Calculated properties

Zr$_{4}$C$_{3}$H (space group #166) by r2SCAN -> atomic volume 13 Å³ per atom
K-Au-Bi compound K$_{4}$AuBi$_{3}$ (space group #5), non-spin-polarized by r2SCAN+rVV10 -> atomic volume 38 Å³ per atom